Simulation summary

Na3CrSiO4(CO3) in P21/m by r2SCAN+U → electron DOS effective mass 17 m0, effective density of states in the conduction band at 300 K 1.8e+21 cm⁻³, energy offset of the next same-spin conduction band 0.04 eV, m_h 40 m0, m_h* (DOS) 17 m0, 300 K effective density of valence-band states N_V 1.7e+21 cm⁻³
La2Ag3In4Al intermetallic in P-4m2 by r2SCAN meta-GGA → lanthanum 5d density of states at the Fermi energy per eV per lanthanum atom 0.89, lanthanum 4f density of states at the Fermi energy per eV per lanthanum atom 0.097, silver 4d density of states at the Fermi energy per eV per silver atom 0.066, indium 5s density of states at the Fermi energy per eV per indium atom 0.032, indium 5p density of states at the Fermi energy per eV per indium atom 0.40, aluminum 3p density of states at the Fermi energy per eV per aluminum atom 0.18